First-principles data

Q: What does r2SCAN+rVV10 give for the band of the skeletal bend at C bonded to three C and Ru (mixed with the C-C stretch of CH2 bonded to two C; antisymmetric Ru-C stretch of CH bonded to two C and Ru; the lower in wavenumber of 2 such; one mode per cell) at the reacting site after the step N-H* + Ru(EtCp)(dmpd) → N-Ru(EtCp)* + Hdmpd (dmpd = 2,4-dimethylpentadienyl) on β-Si3N4(0001) with surface densities of 6.0 nm⁻² for NH2 and 6.0 nm⁻² for NH (1.5 nm² per periodic cell) (remark: not checked against measurements; the product may have lower forms)?
A: The infrared intensity (per cell, field normal to the surface) is 0.3 km/mol.

Task: estimate the rev-vdW-DF2//r2SCAN+rVV10 result for the reaction O-Zr(NMe2)3* + OH → O-Zr(NMe2)2(OH)* + NMe2 (ligand's substitution by a radical; following O-H* + Zr(NMe2)4 → O-Zr(NMe2)3* + HNMe2; the grafted Zr is bonded to one O and one OH of the surface) on α-cristobalite SiO2(101) with 4.9 single silanols per nm² (1.63 nm² cell) (remark: not checked against measurements; the starting surface has a lower form).
Answer: reaction energy (from the separated reactants to the separated products) -1.77 eV

Q: What does PBEsol ΔSCF on r2SCAN+rVV10 geometries give for a surface Hf atom (bonded to 5 O, F and H; 3.4 Å below the adsorbate-free surface's top heavy atom) beside intact adsorbed SiHMe3 on amorphous HfO2 with 6.7 F per nm² (coverage 0.84 per nm²) (remark: its lab check passed, but had no case like this; one small patch, and a learned potential made the glass; the surface is metastable, as it has a lower form; its calibration, in a metal, may not carry over; less sure for a transition metal in a compound)?
A: The core-level Hf 4f7/2 binding energy (from the vacuum level of the adsorbate-free surface, calibrated to one measured line) is 22.13 eV.

Task: estimate the DFT (r2SCAN) result for a Zn atom (bonded to 5 O at 1.98 to 2.40 Å) in a-In-Zn-O (cation ratio In:Zn = 2:1) (sample 4, generated by quenching, no defect introduced) (remark: such values missed their lab check; a learned potential made the glass).
Answer: quadrupole coupling C_Q of ⁶⁷Zn -16.7 MHz and field-gradient asymmetry η 0.73

Task: estimate the r2SCAN+rVV10 result for a free-standing (011) slab of polar orthorhombic (Pca21) Hf0.5Zr0.5O2 with 8 cation layers (polar axis along [001], Hf and Zr ordered in alternate layers, 1×2 supercell, OH⁻ and H⁺ adsorbed on the positive and negative faces respectively, 3 of each per 75 Å²) (remark: not checked against measurements; it may have no barrier to the lower form; only metastable).
Answer: polar displacement in the film's middle as a share of the bulk's (along the bulk's direction) 160 %, polar displacement of the cations relative to the anions in the film's middle (in-plane magnitude) 0.331 Å and polar displacement of the cations relative to the anions in the film's middle (toward the positive face) 0.321 Å

Task: estimate the DFT (r2SCAN) result for O bound to the Nb vacancy in Nb2N (niobium nitride) in P-31m (O coordinated by 5 Nb and 2 N).
Answer: shortest O-Nb distance 2.17 Å, shortest O-N distance 2.60 Å and distance of O from the nearest ideal Nb site (a vacated one) 2.15 Å

Q: What does transition-state theory with Eckart tunneling on r2SCAN-D4//ωB97X-D3(BJ) (ωB97X-V for some structures) give for the gas-phase ligand exchange Ru(acac)2(CO)2 + Al(CH3)2Cl → Ru(acac)Cl(CO)2 + Al(acac)(CH3)2 (acac: acetylacetonate) (remark: not checked against measurements; overstated, as the saddle lies below the reactants)?
A: The log10 of the rate constant in cm³ molecule⁻¹ s⁻¹ (100 °C, high-pressure limit) is -11.9, the log10 of the rate constant in cm³ molecule⁻¹ s⁻¹ (200 °C, high-pressure limit) is -12.8, the log10 of the rate constant in cm³ molecule⁻¹ s⁻¹ (300 °C, high-pressure limit) is -13.3 and the log10 of the rate constant in cm³ molecule⁻¹ s⁻¹ (400 °C, high-pressure limit) is -13.6.

Q: What does r2SCAN on r2SCAN+rVV10 geometries give for an N atom (bonded to 2 C and Zr; N-C 1.45 to 1.46 Å, N-Zr 2.08 Å) of intact adsorbed Zr(NEtMe)4 on pristine copper (111) substrate (coverage = 0.67/nm2)?
A: The Bader charge of N (ground state) is -1.26 e.

Q: What does rev-vdW-DF2//r2SCAN+rVV10 give for Si(OEt)4 adsorbed on GaN(0001), with OH on three in four of the top Ga atoms and H2O on the rest (not dissociated, surface concentration 0.95E14 cm-2) (remark: not checked against measurements; the slab has an unscreened polarization field; the surface is metastable, as it has a lower form)?
A: The adsorption energy (negative if bound) is -0.89 eV.

Q: What does ωB97M-V//r2SCAN+rVV10 give for the reaction SbH3(g) → SbH2* + H* (dissociative adsorption; SbH2 goes to the In atom and H to the As atom) at two bonded surface atoms (bare In and bare As) on clean InAs(110) surface (in-plane supercell area 1.57 nm²) (remark: r2SCAN+rVV10 missed its lab check on barriers)?
A: The activation barrier (from the adsorbed state) is 1.37 eV, the transition-state energy (relative to the separated reactants) is 0.72 eV and the reverse barrier is 1.34 eV.

Task: estimate the rev-vdW-DF2 result for the band of the bend of OH bonded to three La (mixed with the bend of OH bonded to two La; the 2nd highest in wavenumber of 4 such; one mode per cell) at the reacting site before the step O-H* + HfCl4 → O-HfCl3* + HCl on (0001)-oriented hexagonal La2O3 with a hydroxylated surface (OH coverage: 10.0 nm⁻²) (1.2 nm² per periodic cell) (remark: such values missed their lab check in r2SCAN+rVV10; one of several forms of this termination).
Answer: harmonic wavenumber 665 cm-1

Q: What does RPBE at r2SCAN's lattice give for N_O in β-Ga2O3 in C2/m (charge 0, at a 3-fold site of O, Cs symmetry, atom: the defect's N, with 3 Ga as neighbours)?
A: The single-atom (Einstein) wavenumber (stiffest axis, with all other atoms held) is 694 cm-1.

Q: What does RPBE on r2SCAN geometries give for W-site Be in amorphous W36Si14N50 (mean across local environments, one per site) (remark: not checked against measurements; a learned potential made the glass; some hops differ from the host atom's; sites were chosen for an easy hop of the host's atom)?
A: The binding energy to a neighbouring W vacancy (positive if they attract) is 0.40 eV.

Q: What does harmonic transition-state theory on optB88-vdW//rev-vdW-DF2 give for the decomposition of adsorbed TiF4 to adsorbed TiF3 and adsorbed F on silicon-terminated C54 TiSi2(111) with 10.3 preadsorbed chlorine atoms per square nanometer (slab cell with a surface area of 1.36 nm²) (remark: the same calculation in rev-vdW-DF2 missed its lab check on clean surfaces' barriers; the surface itself rearranges; counts from the reactant's rearranged layer; the top may be too high, as its layer is in a higher form than the reactant's; may include a further rebuilding of the surface; a lower path, on which other bonds change too, may exist; only an estimate, as no saddle converged; may be too fast, as any rise to the separated fragments isn't counted)?
A: The log10 of the reaction probability per collision from the gas (300 °C, if the layer doesn't block it) is -23.1.

Task: estimate the hybrid DFT (HSE06) result for a nearest-neighbor C_Si–S_C pair in 4H-SiC (4H polytype, charge +1, spin 1/2, on the hexagonal site of C and the quasi-cubic site of Si, about Cs symmetry, nucleus: Si with 4 C at 1.87 to 1.95 Å, 3.06 Å from the atom with the most spin, mean of 2 alike) (remark: the isotropic part lacks core polarization).
Answer: principal ²⁹Si hyperfine value (smallest in size) -16.9 MHz, principal ²⁹Si hyperfine value (middle in size) -17.7 MHz and principal ²⁹Si hyperfine value (largest in size) -22.6 MHz

Q: What does hybrid DFT (HSE06) give for a nearest-neighbor Au_Si–Li_i pair in diamond cubic Si (charge +1, spin 3/2, about C3v symmetry, nucleus: Si with 4 Si at 2.34 to 2.40 Å and 1 Li at 2.45 Å, 4.02 Å from the atom with the most spin, mean of 3 alike) (remark: the ground state is unsure; the isotropic part lacks core polarization)?
A: The isotropic ²⁹Si hyperfine coupling a is -1.53 MHz and the axial ²⁹Si hyperfine coupling b (A∥ = a + 2b) is -1.76 MHz.